First-principles data

Rb2NaHgCl5 [Cmc21] by r²SCAN+rVV10 → magnitude of C_Q(Hg) 183 MHz, highest nuclear quadrupole resonance frequency of mercury 97.6 MHz
MgAuZn2 [Cmcm, orthorhombic] by DFT-r2SCAN → magnitude of C_Q(Au) 89.5 MHz, highest nuclear quadrupole resonance frequency of gold 48.2 MHz